Simulation summary

Crystal, Symmetry, System, Method, Energy of substitution [eV]
TiV2Co9, #123, "substitutional molybdenum on the vanadium site, 1 in every 8 substituted", PET-OMAD-S (machine-learned potential), 0.57